DFT results

Within HSE06 with spin-orbit coupling where it matters, at 300 K, MgSi7C7 in P3m1 is found to have a density-of-states mass of the holes in HSE06 of 2.84 mₑ. Within HSE06 with spin-orbit coupling where it matters, at 300 K, Cr₇Ag₃O₁₂ in P6₃/mcm (carriers: holes) (remark: without spin-orbit coupling) is found to have a density-of-states mass of the holes in HSE06 of 17.67 mₑ.